Computed values

- orthorhombic ScGe(010) grown on cubic TiN(100): r2SCAN+rVV10 separation work 1.40 J m⁻², shortest interatomic distance across the interface 2.19 Å, interfacial contact potential 0.000712 eV
- hexagonal Ti2AlN(0001)/trigonal CaCd2P2(0001): r2SCAN+rVV10 with HSE06 band edges (remark: this method failed a lab check: a barrier's change between two metals on one substrate) electron barrier height 0.607 eV, hole barrier height 1.01 eV
- cubic YZn(110) grown on tetragonal CuBSe2(101), fit 2: r2SCAN+rVV10 shortest interatomic distance across the interface 2.38 Å, interface dipole Δ -0.715 eV
- cubic BP(110)/triclinic CaGe2O5(100): r2SCAN+rVV10 with HSE06 band edges VBO (BP − CaGe2O5) 3.18 eV, CBO (BP − CaGe2O5) 0.462 eV